{"compound": "zinc blende Si0.5Ge0.5", "system": "silicon-site manganese, an ordered alloy, charge -2, spin 5/2, about Td symmetry, nucleus: Ge with 4 Si at 2.39 to 2.41 Å, 6.06 Å from the atom with the most spin, mean of 12 alike", "method": "r2SCAN on HSE06 geometries", "remark": "a mean over unlike nuclei or directions; the isotropic part lacks core polarization", "isotropic hyperfine coupling A_iso of the ⁷³Ge nucleus [MHz]": -1.36, "⁷³Ge dipolar hyperfine constant T (A∥ = a_iso + 2T) [MHz]": -0.12}
{"compound": "tetragonal GeO2", "system": "germanium-site rhodium, charge +1, spin 1, about D2h symmetry, nucleus: Ge with 6 O at 1.85 to 1.91 Å, 2.93 Å from the atom with the most spin, mean of 2 alike", "method": "r2SCAN on HSE06 geometries", "remark": "the isotropic part lacks core polarization", "isotropic hyperfine coupling A_iso of the ⁷³Ge nucleus [MHz]": 4.11, "⁷³Ge dipolar hyperfine constant T (A∥ = a_iso + 2T) [MHz]": -0.04}
{"compound": "diamond-cubic Ge", "space_group": "Fd-3m", "system": "Cr on Ge's site, at the measured lattice, charge -1, spin 3/2, about C3v symmetry, nucleus: Ge with 4 Ge at 2.43 to 2.46 Å, 3.96 Å from the atom with the most spin, mean of 3 alike", "method": "PBEsol on HSE06 geometries", "remark": "may be spin-contaminated; sensitive to the k-mesh; rough, as it's sensitive to the k-mesh; the isotropic part lacks core polarization", "isotropic hyperfine coupling A_iso of the ⁷³Ge nucleus [MHz]": -2.86, "⁷³Ge dipolar hyperfine constant T (A∥ = a_iso + 2T) [MHz]": 0.08}